First-principles data

Crystal	Symmetry	Functional	Remark	Calculated energy band gap [eV]
Cs5SbS4F2	Amm2, orthorhombic	HSE	-	3.4
KNi2O4	P-1, triclinic	HSE	-	2.1
NaAg2Br3	I4/mmm, tetragonal	HSE	-	2.4
Ba5PdN	C2/c	r²SCAN	-	0.0
LiCa2InGe2	Pnma, orthorhombic	HSE	-	0.3
K3Sr2UO6	C2/m, monoclinic	r2SCAN+U	-	2.7
InTa2F11	Ibam, orthorhombic	HSE	-	4.0
Na2Ag2NpSe4	C2/m	r²SCAN	-	0.7
Li4MnOF5	C2/m, monoclinic	HSE	-	3.9
Rb3NdDy2S6	C2/m, monoclinic	HSE	4f levels left out	3.2
In2Te	Cmcm, orthorhombic	r2SCAN+rVV10	-	0.0
half-Heusler VCoSn	F-43m	HSE	-	1.3